First-principles data

cubic InIrLi2 (space group F-43m) / r²SCAN + spin-orbit coupling (remark: not checked against measurements) / squared free-carrier (Drude) plasma energy: 33.5 eV²
cubic PdSc (space group Pm-3m) / r²SCAN + spin-orbit coupling (remark: not checked against measurements) / squared free-carrier (Drude) plasma energy: 45.3 eV²
AuCu3-type Ga3Sc / DFT-PBEsol (remark: not checked against measurements) / squared free-carrier (Drude) plasma energy: 49.2 eV²
monoclinic Mo3Al8 (space group C2/m) / DFT-r2SCAN (remark: not checked against measurements; it has a gap in HSE06, so may be no metal) / squared Drude plasma frequency in energy units, xx, along a: 0.226 eV² / squared Drude plasma energy, yy, along b: 0.117 eV² / (ħω_p,zz)²: 0.235 eV²
rock-salt titanium carbide (space group Fm-3m) / DFT-PBEsol (remark: not checked against measurements) / squared free-carrier (Drude) plasma energy: 12.9 eV²
S phase (MgCuAl2) / DFT-PBEsol (remark: not checked against measurements) / aa component of the squared intraband plasma frequency, (ħω_p,aa)²: 46.8 eV² / squared Drude plasma frequency (ħω_p)² along b: 30.2 eV² / (ħω_p,c)²: 50.0 eV²
L12 AlZr3 / DFT-PBEsol (remark: not checked against measurements) / squared free-carrier (Drude) plasma energy: 14.4 eV²
orthorhombic scandium monogermanide (space group Cmcm) / RPBE (remark: not checked against measurements) / aa component of the squared intraband plasma frequency, (ħω_p,aa)²: 4.65 eV² / squared Drude plasma frequency (ħω_p)² along b: 8.42 eV² / (ħω_p,c)²: 29.2 eV²
B2 ScCu (space group Pm-3m) / DFT-PBEsol (remark: not checked against measurements) / squared free-carrier (Drude) plasma energy: 27.5 eV²
cubic AlAg2Li (space group Fm-3m) / RPBE (remark: not checked against measurements) / squared free-carrier (Drude) plasma energy: 65.5 eV²
L12 Cu3Au (space group Pm-3m) / DFT-r2SCAN (remark: not checked against measurements) / squared free-carrier (Drude) plasma energy: 57.5 eV²
L12 LuAl3 / RPBE (remark: not checked against measurements) / squared free-carrier (Drude) plasma energy: 36.6 eV²
cubic Cu4MgY (space group F-43m) / RPBE (remark: not checked against measurements) / squared free-carrier (Drude) plasma energy: 21.0 eV²
tetragonal diplatinum silicide (space group I4/mmm) / r²SCAN + spin-orbit coupling (remark: not checked against measurements) / aa component of the squared intraband plasma frequency, (ħω_p,aa)²: 34.2 eV² / (ħω_p,c)²: 72.4 eV²
beta-AgLi (space group Pm-3m) / r²SCAN + spin-orbit coupling (remark: not checked against measurements) / squared free-carrier (Drude) plasma energy: 58.9 eV²
Heusler MgNi2In (space group Fm-3m) / DFT-r2SCAN (remark: not checked against measurements) / squared free-carrier (Drude) plasma energy: 43.8 eV²